Calculated properties

Compound & Space group & Case & Method & Remark & Result \\
\hline
Ge(111):H with one H per top Ge & - & etch step (*Ge)GeCl3 + Cl(g) → *Ge• + GeCl4(g) (Cl• breaking the last Ge-Ge back bond), 1.25 nm² cell & r²SCAN+rVV10 & this method missed its lab check on barriers; a barrierless path may exist; any barrier to the etchant's arrival is left out; its electronic state is in doubt; semilocal DFT tends to lower or remove radicals' barriers; the saddle covers only a later part of the step; the saddle covers only part of the step & backward barrier from the adsorbed product state 0.12 eV \\
3C-carborundum & - & Cu substitutional on Si (Cu$_{Si}$), charge -1, 2 unpaired electrons & DFT-r2SCAN & rough, as its electronic state depends on the k-points & d(Cu–C) to the closest C atom 1.98 Å; d(Cu–C) for the 2nd–4th nearest C atoms 2.02 Å \\
thermal ALD of NiSi on Ni/Si-terminated NiSi(010) (axes b < a < c) from NiCl2, then SiH3N(CH3)2 & - & doses: 10 Pa for 2 s then 100 Pa for 10 s, with 5 s purges & a mean-field microkinetic model on r²SCAN+rVV10//rev-vdW-DF2 (worse than guessing on published processes) & this model missed its lab check; growth may be false or begin too cold, as the functionals may put it too far downhill; growth from the precursor alone may be false; some by-products' volatility is assumed; saturation is unsure, as dense layers rebuild the surface; unlimited, CVD-like growth from an endless supply of gas, off the film's composition, with solid C favoured; the amount may depend on the film's assumed reach & net areal density of Ni atoms added per cycle at 400 °C 37 atoms/nm²; net areal density of Si atoms added per cycle at 400 °C 74 atoms/nm² \\
an O vacancy with added 2 H near the interface of orthorhombic Hf0.5Zr0.5O2(100) on amorphous SiO2 & - & 3.0 Å into the orthorhombic Hf0.5Zr0.5O2 from interface 1 & DFT-r2SCAN & one site in one model; a metastable level in HSE06; the passivant doesn't stay bonded at the defect; its depth differs with its charge; the same calculation in HSE06 missed its lab check & ε(+3/+2) above the valence band of orthorhombic-phase Hf$_{0.5}$Zr$_{0.5}$O$_{2}$ 1.36 eV \\
gas-phase reaction RuCp2 + Si(NH2)(OSiH3)3 → Ru(NH2)Cp + Si(OSiH3)3(cyclo[CHCHCHCHCH]) & - & second reactant: a molecular model of an amino group on oxide; surface modeled: silicon oxynitride & PBE0-D3(BJ)//ωB97X-D3(BJ) & not checked against measurements; another of the model's groups binds in the highest saddle, which may lie too low & enthalpy of the singlet transition state for step 1 of 2 relative to the separated reactants at 298 K 209.3 kJ/mol \\
α-Al$_{2}$O$_{3}$(0001) with a hydroxylated surface: terminal OH 5.1 nm⁻², bridging OH 5.1 nm⁻² & - & reaction O-H* + SiH(NMe2)3 → O-SiH(NMe2)2* + HNMe2 (first ligand exchange), 1.37 nm² cell & RPBE//r²SCAN+rVV10 & r2SCAN+rVV10 missed its lab check on barriers; a lower path may exist & surface reaction barrier from the adsorbed reactant, E$_{act}$ 1.12 eV; ΔE‡ measured from the infinitely separated reactants 1.67 eV; backward barrier from the adsorbed products 1.85 eV; energetic span δE, max(E$_{j}$ − E$_{i}$) with state j after state i, desorption included 1.67 eV \\
ordered Hf$_{0.5}$Zr$_{0.5}$O$_{2}$ & Pc & Al-Y pair (Al$_{Zr}$–Y$_{Hf}$), polar orthorhombic phase, Hf and Zr in alternate (001) planes, charge -1, spin 1/2, about C1 symmetry, nucleus: Zr with 7 O at 2.02 to 2.40 Å, 2.4 Å from the atom with the most spin & DFT-HSE06 & this charge is never the stable one & quadrupolar coupling constant of ⁹¹Zr -36.2 MHz; η$_{Q}$ 0.78; atomic spin population (Voronoi partitioning) -0.011 electrons; s-orbital spin population in the atom's PAW sphere -0.002 electrons; N$_{d}$↑ − N$_{d}$↓ in the atom's PAW sphere -0.007 electrons \\
unmodified RuAl (110) surface & - & ordered monolayer of the amine C4H11N (R-NH2 → RNH2*, R = butyl), 3.19 molecules per nm², 2 per cell & r²SCAN+rVV10 on rev-vdW-DF2 geometries & this kind of calculation missed its lab check; r2SCAN+rVV10's magnetism here may be an artefact; such changes were mostly too negative & work function shift ΔΦ on coating -2.39 eV \\
alpha-quartz silicon(IV) oxide & - & Hg substitutional on Si (Hg$_{Si}$), charge +1, spin 3/2, about C1 symmetry, nucleus: O with 1 Si at 1.62 Å and 1 Hg at 1.93 Å, 2.97 Å from the atom with the most spin & DD-PBE0 on HSE06 geometries & a lower, rearranged state exists; the ground state is unsure & isotropic ¹⁷O HFCC -4.88 MHz; anisotropic ¹⁷O hyperfine coupling constant b (A∥ = a + 2b) -2.99 MHz; ¹⁷O quadrupolar coupling constant C$_{Q}$ -7.32 MHz; atomic spin population (Voronoi partitioning) 0.049 electrons \\
H$_{2}$O$_{2}$ adsorbed on a Rh(111) slab already carrying 2.5 Me-amd per nm² & - & 1.57 nm² cell, Me-amd: N,N'-dimethylacetamidinate & rev-vdW-DF2 & - & oxygen–hydrogen bond length in the adsorbate 1.00 Å; oxygen–oxygen bond length in the adsorbate 1.47 Å \\
amorphous Ga-Zn oxide (Ga:Zn = 2:1) & - & H atom (neighbours Zn at 1.63 Å (which has 3 O), Ga at 1.87 Å (4 O); nearest O at 2.45 and 2.45 Å) at interstitial H (charge -1; as H on metal; nearest metals Zn at 1.6 Å, Ga at 1.9 Å, Ga at 2.9 Å, Ga at 2.9 Å and Ga at 3.0 Å) & HSE06 on r²SCAN geometries & such values missed their lab check, which had only other elements; a learned potential made the glass; usually not the lowest form at this charge; the sign means little, as η is near 1 & nuclear quadrupole coupling constant C_Q of ²H 0.043 MHz; asymmetry parameter η of the electric field gradient tensor 0.91 \\
orthorhombic titanium disilicide & Cmcm & rearranged defect that replaces one Ti with B & RPBE + defect scattering theory & not checked against measurements; less reliable, as a host atom has left its site & orientationally averaged specific residual resistivity (dilute limit) 75.8 μΩ cm per at.% \\